Simulation summary

[r²SCAN] AlSiP (R3m), at 600 K: frequency below which heat is carried (50%) = 108 cm-1, frequency below which heat is carried (90%) = 211 cm-1